{"formula": "Li7Sn2", "sg": "Cmmm", "case": "neutral Li vacancy (V_Li) (site 1 of 6), simulation box of 36 atoms", "xc": "DFT (PBEsol)", "electronic density of states near the Fermi level (within about 0.4 eV) [states/eV per atom]": 0.184}
{"formula": "MnP-type palladium monogermanide", "xc": "r²SCAN+rVV10", "electronic density of states near the Fermi level (within about 0.4 eV) [states/eV per atom]": 0.249}
{"formula": "ordered Si0.5Sn0.5", "sg": "R-3m", "case": "substitutional Ga on the Si site (Ga_Si), 1 out of 14", "xc": "DFT (LDA)", "electronic density of states near the Fermi level (within about 0.4 eV) [states/eV per atom]": 0.199}
{"formula": "ordered Hf0.25Zr0.75C", "sg": "Pm-3m", "case": "substitutional vanadium on the Zr site, 1 out of 12", "xc": "DFT (PBEsol)", "electronic density of states near the Fermi level (within about 0.4 eV) [states/eV per atom]": 0.194}
{"formula": "ReRu3", "sg": "P63/mmc", "case": "neutral Ru vacancy, 24-atom cell", "xc": "DFT (PBEsol)", "electronic density of states near the Fermi level (within about 0.4 eV) [states/eV per atom]": 0.759}
{"formula": "CoGa5Y", "sg": "P4/mmm", "xc": "DFT (r2SCAN)", "electronic density of states near the Fermi level (within about 0.4 eV) [states/eV per atom]": 0.308}
{"formula": "Al5Mo", "sg": "R-3c", "case": "substitutional W on the Mo site (W_Mo), doped with 12.5% tungsten", "xc": "DFT (PBE)", "electronic density of states near the Fermi level (within about 0.4 eV) [states/eV per atom]": 0.249}
{"formula": "rocksalt tantalum carbide", "case": "neutral Ta vacancy (V_Ta), simulation box of 32 atoms", "xc": "DFT (PBE)", "electronic density of states near the Fermi level (within about 0.4 eV) [states/eV per atom]": 0.312}